gaseous AlH(NH2)⁻ (singlet, anion of: amidohydridoaluminium) was studied in ωB97X-D3(BJ), where its Al-H distance (center to ligand) equals 1.706 Å, its Al-N distance equals 1.854 Å and its H-Al-N angle equals 96 degrees.
gaseous AlH2(SiH3)⁻ (doublet, anion of: dihydrido(silyl)aluminium) was studied in ωB97X-D3(BJ), where its Al-H distance (center to ligand) equals 1.629 Å, its Al-Si distance equals 2.470 Å, its H-Al-H angle equals 113 degrees and its H-Al-Si angle equals 111 degrees.